Simulation summary

formula; symmetry; system; theory; remark; ΔP_min, lowest principal value of the transition-state elastic dipole tensor less the orientational average of the ground-state one (P > 0 for expansion) [eV]; ΔP_2 (ΔP_1 ≤ ΔP_2 ≤ ΔP_3), principal values of the saddle-point elastic dipole minus the orientation-averaged ground-state dipole, positive = expansive [eV]; largest principal value of the saddle-point elastic dipole tensor relative to the orientationally averaged ground-state dipole tensor (positive for lattice expansion) [eV]
orthorhombic N₂OSi₂; Cmc2₁, #36; diffusion of interstitial Hf, path: the lowest for long-range travel along one line, charge +2; r2SCAN; "the supercell may bias an open shell's anisotropy; not checked against measurements"; -2.6; 4.0; 7.3